Calculated properties

amorphous InGaZnO4, H atom (of a hydroxyl; nearest O at 0.980 and 1.81 Å; its O has Zn at 1.96 Å (which has 4 O), Ga at 2.01 Å (4 O)) at interstitial H (charge -1; as a hydroxyl; nearest metals Ga at 2.6 Å, Zn at 2.6 Å, Zn at 2.7 Å, In at 3.0 Å and Ga at 3.2 Å) | LAK on r2SCAN geometries (remark: such values missed their lab check, which had only other elements; a learned potential made the glass; it may ionize in a larger cell; metals trap two of the electrons, and in HSE06 such forms are almost never as stable as charge +1; includes a lasting rearrangement of the glass) | quadrupolar coupling C_Q(²H) 0.244 MHz | electric field gradient asymmetry parameter 0.08
wurtzite Al0.67Sc0.33N with Si on 8.33% of the cation sites and C on 8.33% of the anion sites, stress-free, one quasi-random Al28Sc16Si4C4N44 cell, single domain | DFT-r2SCAN (remark: not checked against measurements) | elastic stiffness constant C11 314 GPa | elastic stiffness constant C12 152 GPa | elastic stiffness constant C13 129 GPa | elastic stiffness constant C33 214 GPa | elastic stiffness constant C44 107 GPa
gas-phase reaction SiCpF3 → SiCpF2 + F | r2SCAN-D4//PBE0-D3(BJ) | DH_298 (bond dissociation enthalpy) 660.1 kJ/mol
monoclinic HfO2 [P21/c], vacancy on O's site, fourfold O site, neutral, 1e20 defects/cm³ | HSE06 (partly with r2SCAN force constants) + T-matrix and Boltzmann transport (remark: the same calculation in r2SCAN missed its lab check; the host's anharmonic force constants fit less well than usual; a lower structure may have been missed; this charge state may not be the stable one) | mean defect scattering rate of 1.5 THz phonons 0.82 ns⁻¹ | mean defect scattering rate of 2 THz phonons 3.1 ns⁻¹ | mean defect scattering rate of 3 THz phonons 14 ns⁻¹ | mean defect scattering rate of 4 THz phonons 22 ns⁻¹ | mean defect scattering rate of 6 THz phonons 17 ns⁻¹ | mean defect scattering rate of 8 THz phonons 18 ns⁻¹
monoclinic ZrO2, Cl-on-O substitution neighboring a N-on-O substitution (Cl_O–N_O), lowest-energy structure taken separately for each charge | DD-r2SCAN (remark: not checked against measurements) | lowest principal value of the force dipole tensor at defect charge q = 0 (positive when it dilates the crystal) -0.6 eV | second-largest principal component of the elastic dipole tensor for charge state 0 (positive if the defect expands the lattice) 7.5 eV | largest principal value of the elastic dipole tensor in charge state 0 (positive for lattice expansion) 23.2 eV
the aqueous cleavage of the Si-C bond of Si(OH)3-CH2CH2SiH3 (a cluster model of SiC or SiCO) by HF, 3 further explicit waters, etchant at 1 mol/L, associative path | LC-ωPBE-D3(BJ)/SMD//B3LYP-D4 (remark: this method missed its lab check) | maximum Gibbs energy rise from the reactants or any minimum to a later transition state at 25 °C 166.9 kJ/mol | log10(k_Eyring/s⁻¹) per bond at 25 °C with 1 mol/L etchant -16.4
Ir(111), with a quarter layer of O in fcc hollows (2×2), C atom (bonded to 3 F and C; one of 2 alike) of intact adsorbed hexafluoroacetylacetone (enol), coverage 0.98 per nm² | r2SCAN ΔSCF on r2SCAN+rVV10 geometries (remark: not checked against measurements; a bond of the surface opens) | core-level C 1s binding-energy shift (relative to C bonded to 3 F and C in gaseous Hhfac, 1.34, 1.34, 1.34 and 1.52 Å from its heavy neighbours, after adding the adsorbate-free surface's work function) -1.94 eV | initial-state part of the C 1s shift (relative to C bonded to 3 F and C in gaseous Hhfac, 1.34, 1.34, 1.34 and 1.52 Å from its heavy neighbours, after adding the adsorbate-free surface's work function) -0.04 eV | final-state (screening) part of the C 1s shift (relative to C bonded to 3 F and C in gaseous Hhfac, 1.34, 1.34, 1.34 and 1.52 Å from its heavy neighbours, after adding the adsorbate-free surface's work function) -1.90 eV
Ru(0001), with a quarter layer of O in hcp hollows (2×2), N atom (bonded to 2 H and C, and to Ru of the surface; donating an H bond to O) of intact adsorbed aniline, coverage 0.99 per nm² | r2SCAN on r2SCAN+rVV10 geometries | Bader atomic charge q(N) in the electronic ground state -1.26 e | Bader charge of N with the core hole (hole charge included) -1.30 e | Bader electrons gained by the adsorbate upon core-hole creation (overestimates the charge transfer) 0.39
one Xe atom on free-standing pristine graphene | r2SCAN+rVV10 (remark: r2SCAN+rVV10 missed its lab check on the few such cases measured) | E_ads (physisorption, negative = bound) -0.154 eV
C6H6* → c-[CCHCHCHCHCH]* + H* step on the Mo(321) slab | harmonic transition-state theory on rev-vdW-DF2 (remark: this method missed its lab check on barriers) | lg(k_fwd/s⁻¹) at 200 °C 5.7 | lg(k_fwd/s⁻¹) at 300 °C 7.0 | lg(k_fwd/s⁻¹) at 400 °C 8.0 | log10 of the reverse rate coefficient in s⁻¹ per surface site at 300 °C, for unit coverages of the reacting species 4.1 | log10 of the reaction probability per incident gas molecule at 300 °C 0.0
alpha-Al2O3 [No. 167], vacancy on the O sublattice (V_O), charge +1, spin 1/2, about C2 symmetry, nucleus: O with 4 Al at 1.86 to 2.00 Å, 1.93 Å from the atom with the most spin, mean of 2 alike | PBEsol on HSE06 geometries | ¹⁷O A_iso -13.7 MHz | ¹⁷O anisotropic hfi parameter (A∥ − a)/2 -3.86 MHz | ¹⁷O C_Q 1.78 MHz | atomic spin population (Voronoi partitioning) 0.033 electrons
fluorinated anatase TiO2(101), with 10.3 F per nm², reaction Ti(hfac)* + 3 F* → Ti vacancy + TiF3(hfac)(g) at a top Ti atom (originally bonded to 4 O and 2 F), surface unit cell of 1.16 nm² | RPBE//r2SCAN+rVV10 (remark: not checked against measurements) | etch product desorption energy 0.32 eV
cerium-doped tetragonal-phase Hf0.5Zr0.5O2 (P42/nmc), doping level 6.25% of cation sites, epitaxially strained to the (111) plane of the polar phase at +2% biaxial strain, in its own lowest-energy orientation, single Hf15Zr15Ce2O64 SQS | DFT-PBEsol (remark: not checked against measurements; the tetragonal cell is distorted, and is tetragonal only on average) | shortest cell edge in the pseudocubic setting 5.096 angstrom | length of the middle pseudocubic axis 5.131 angstrom | longest edge of the pseudocubic cell 5.236 angstrom
clean (110) face of SnO2 in the rutile structure, surface Sn atom (bonded to 5 O, and to Cl of the adsorbate; 1.3 Å below the adsorbate-free surface's top heavy atom; one of 2 alike) beside the adsorbed product of the step MoO2Cl2 → MoO2Cl* + Cl*, surface concentration Γ = 0.78 nm⁻² | HSE06 ΔSCF on r2SCAN+rVV10 geometries (remark: its lab check passed, but had no case like this; its calibration, in a metal, may not carry over; the product may have lower forms) | Sn 3d5/2 core-electron binding energy (CEBE) from the adsorbate-free substrate's vacuum level on a scale anchored to one measured line 493.40 eV
OH-terminated amorphous SiO2 (4.1 OH nm⁻²), reaction C2H5O* + H* → EtOH at a full inhibitor layer of ethanol (bound by EtOH + OH* → C2H5O* + H2O; 3.4 per nm²), 1.45 nm² surface unit cell | transition-state theory on rev-vdW-DF2//r2SCAN+rVV10 (remark: r2SCAN+rVV10 missed its lab check on layers' densities and losses; a lower path may exist; one patch of a glass that a learned potential made; the adsorbed product is no minimum; the loss may only thin the layer; the products lie above the transition state; the slab has a lower form) | lg(r_net / s⁻¹) per site, competing pathways excluded, T = 150 °C -6.0 | lg(r_net / s⁻¹) per site, competing pathways excluded, T = 250 °C -1.8 | lg(r_net / s⁻¹) per site, competing pathways excluded, T = 350 °C 0.8 | lg(r_net / s⁻¹) per site, competing pathways excluded, T = 450 °C 2.5
Ru adatom on freestanding perfect graphene, biaxially stretched by 2% | HSE06+rVV10 on r2SCAN+rVV10 geometries (remark: the same calculation in r2SCAN+rVV10 missed its lab check; the saddle is unconfirmed) | E_TS − E_free atom for penetration through the sheet 6.62 eV
wurtzite GaN [No. 186], antisite Ga on the N sublattice (Ga_N), charge +1, spin 3/2, about C3v symmetry, nucleus: Ga with 3 N at 1.92 Å and 1 Ga at 2.33 Å, 2.33 Å from the atom with the most spin, mean of 3 alike | DD-PBE0 on HSE06 geometries (remark: the isotropic part lacks core polarization) | A_iso(⁶⁹Ga) 114 MHz | dipolar hyperfine coupling T(⁶⁹Ga) (A∥ = A_iso + 2T) 24.8 MHz
O vacancy near the amorphous HfO2/amorphous InGa3Zn2O8 interface, 0.1 Å into the amorphous HfO2 from interface 2, total charge +2, reaction: H in the O vacancy + H on a nearby anion → the vacancy + H2 | r2SCAN + harmonic transition-state theory (remark: one path at one site in one model; the reactants have a lower arrangement; only H's modes are counted; no tunnelling; not checked against measurements) | ratio of forward rate constants for H and D, k_f(H)/k_f(D), at 125 °C 2.8 | ratio of forward rate constants for H and D, k_f(H)/k_f(D), at 400 °C 1.9
rhombohedral B4C | rev-vdW-DF2 | d_min(B-B) 1.712 angstrom | nearest B–C separation 1.659 angstrom | d_min(C-C) 1.331 angstrom
Al–Br bond cleavage (Al(CH3CH(CH2)CH3)3Br* → Al(CH3CH(CH2)CH3)3* + Br*) on the Al/Sc termination of Al3Sc(111) | rev-vdW-DF2 (remark: this method missed its lab check; only an estimate, as no saddle converged) | intrinsic activation energy of the surface step, from the adsorbed reactant 0.35 eV
isolated Hf atom on free-standing monolayer h-BN with a four-atom hole (one N and its 3 neighbours) passivated by one H on each of its 6 rim atoms | r2SCAN+rVV10 (remark: this method missed its lab check) | E_TS − E_free atom for penetration through the sheet 0.12 eV | E_TS for penetration vs. bulk Hf 6.81 eV | E_TS for penetration vs. adatom on the pristine sheet 0.98 eV
gaseous Si(NC4H8), name: (pyrrolidino)silicon | ωB97X-D3(BJ) | Hirshfeld charge on Si 0.04 e | Hirshfeld charge on the pyrrolidino ligand -0.04 e | Hirshfeld atomic spin population of silicon 0.88 | Hirshfeld spin population on the pyrrolidino ligand 0.12
pair of neutral Cu and Cd atoms in vacuum, lowest-energy electronic solution found | scalar-relativistic r2SCAN | highest occupied orbital eigenvalue ε_H at 1.3 Å -3.68 eV | highest occupied orbital eigenvalue ε_H at 1.4 Å -3.78 eV | highest occupied orbital eigenvalue ε_H at 1.5 Å -3.87 eV | highest occupied orbital eigenvalue ε_H at 1.6 Å -3.95 eV | highest occupied orbital eigenvalue ε_H at 1.8 Å -4.11 eV | highest occupied orbital eigenvalue ε_H at 2 Å -4.23 eV
the gas-phase dissociation RhFCl⁺ → RhF⁺ + Cl | ωB97M-V//ωB97X-D3(BJ) (remark: not checked against measurements; a ground state's spin is unsure) | dissociation energy at 0 K 2.00 eV